DFT (r2SCAN) gives AuHg3 (Pm-3n) a formation energy from the elements of 0.10 eV per atom.
DFT (LDA) predicts that ZnZr2 (I4/mmm) has a formation energy from the elements of -0.16 eV per atom.
SevenNet-l3i5 (machine-learned potential) gives orthorhombic Bi1 Cl4 Cu1 (Cmmm) a formation energy from the elements of -0.78 eV per atom.
DFT (r2SCAN) gives orthorhombic Ba2 O9 Sr1 Zr3 (Cmmm) a formation energy from the elements of -3.58 eV per atom.
PBE+U predicts that orthorhombic Fe2 Ge2 O7 Tl2 (Ama2) has a formation energy from the elements of -1.67 eV per atom.
WC predicts that orthorhombic Pt1 Ru1 W2 (Pmm2) (remark: doubtful: it includes the strain energy of another functional's geometry) has a formation energy from the elements of -0.12 eV per atom.
PET-MAD-S 1.6 (machine-learned potential) gives a sheet of WHfTe4 a formation energy from the elements of -0.42 eV per atom.
DFT (PBEsol) gives SbBP2 (P-4m2) a formation energy from the elements of 0.15 eV per atom.
LAK predicts that W3Mn3B4 (Amm2) (remark: doubtful: it includes the strain energy of another functional's geometry) has a formation energy from the elements of -0.26 eV per atom.
rev-vdW-DF2 predicts that Mo3VSe4Te4 (Cm) has a formation energy from the elements of -0.46 eV per atom.
DFT (LDA) predicts that tetragonal Ge1 O4 Zr1 (I-4m2) has a formation energy from the elements of -2.79 eV per atom.
DFT (r2SCAN) gives InGa3Te2Se2 (P3m1) (remark: doubtful: it includes the strain energy of another functional's geometry) a formation energy from the elements of -0.51 eV per atom.
r²SCAN+D4 predicts that trigonal Ag1 Au1 I2 (P3m1) (remark: doubtful: it includes the strain energy of another functional's geometry) has a formation energy from the elements of -0.26 eV per atom.
DFT (PBEsol) gives Sc2Al2As3N (I4/mmm) a formation energy from the elements of -0.85 eV per atom.
DFT (PBE) gives rhombohedral Au6 Fe3 Sr2 (R-3c) a formation energy from the elements of -0.33 eV per atom.
MACE-MPA-0 (machine-learned potential) gives hexagonal N3 Nb1 Ta2 (P-6) a formation energy from the elements of -1.01 eV per atom.